DFT results

r2SCAN's bands with HSE06's correction to the gap (with spin-orbit coupling) predicts that CdTl2SiTe4 (I-42m) (temperature: 300, doping: 20) has a calculated CBM − VBM energy difference with spin-orbit interaction (negative for overlap) of 0.83 eV.
r2SCAN's bands with HSE06's correction to the gap (with spin-orbit coupling) gives ZnKAs (P6_3/mmc) (temperature: 300, doping: 20) a calculated CBM − VBM energy difference with spin-orbit interaction (negative for overlap) of 1.08 eV.